Computed values

Crystal & Symmetry & System & Method & Density of states within about 0.4 eV of the Fermi level [states/eV per atom] \\
\hline
ordered Ge2.5Si0.5C & R3m & point defect B_Si, substituted fraction x = 1/4 & PBEsol & 0.108 \\